In3GaAl2N6 (space group Cm) by PET-OMat-S (machine-learned potential) → Voigt–Reuss–Hill shear modulus 78.43 GPa, aggregate Young's modulus Y (VRH) 199.1 GPa
ScLuAl2Se6 (space group P21/c) by SevenNet-0 (machine-learned potential) → Voigt–Reuss–Hill shear modulus 22.46 GPa, aggregate Young's modulus Y (VRH) 59.46 GPa, Hill-averaged Poisson ratio 0.324, polycrystalline P-wave velocity 4.054 km/s, transverse elastic wave velocity in the polycrystal 2.070 km/s, Debye temperature from elastic constants 240.4 K
SnGe4Pb (space group P21) by MACE-MPA-0 (machine-learned potential) → Voigt–Reuss–Hill shear modulus 24.06 GPa, aggregate Young's modulus Y (VRH) 62.10 GPa, Hill-averaged Poisson ratio 0.291, polycrystalline P-wave velocity 3.654 km/s, transverse elastic wave velocity in the polycrystal 1.984 km/s, Debye temperature from elastic constants 217.3 K
monoclinic AgCd₂FeTe₄ (space group Cm, #8) by SevenNet-l3i5 (machine-learned potential) → Voigt–Reuss–Hill shear modulus 10.23 GPa, aggregate Young's modulus Y (VRH) 27.40 GPa
monoclinic ordered AlP₀.₂₅As₀.₇₅ (space group Pc, #7) by GFN1-xTB (tight binding) → Voigt–Reuss–Hill shear modulus 30.61 GPa, aggregate Young's modulus Y (VRH) 79.92 GPa, max. Γ phonon freq. (computed cell) 405.1 cm-1, configurational energy (I4̄2m ordering taken as zero) 1.273 meV/atom
tetragonal RuCoIr₂Si₈ (space group P4mm, #99) by MACE-MPA-0 (machine-learned potential) → Voigt–Reuss–Hill shear modulus 21.53 GPa, aggregate Young's modulus Y (VRH) 61.91 GPa, elastic tensor component C11 197.8 GPa, elastic tensor component C12 127.8 GPa, elastic tensor component C13 171.4 GPa, elastic tensor component C33 210.0 GPa
trigonal CdHgSTe (space group P3m1, #156) by DFT-PBE → Voigt–Reuss–Hill shear modulus 12.12 GPa, aggregate Young's modulus Y (VRH) 32.96 GPa, elastic tensor component C11 55.20 GPa, elastic tensor component C12 32.70 GPa, elastic tensor component C13 26.72 GPa, elastic tensor component C33 71.38 GPa
loellingite FeAs₂ by DFT (LDA) → Voigt–Reuss–Hill shear modulus 128.3 GPa, aggregate Young's modulus Y (VRH) 307.0 GPa, Hill-averaged Poisson ratio 0.197, polycrystalline P-wave velocity 6.564 km/s, transverse elastic wave velocity in the polycrystal 4.035 km/s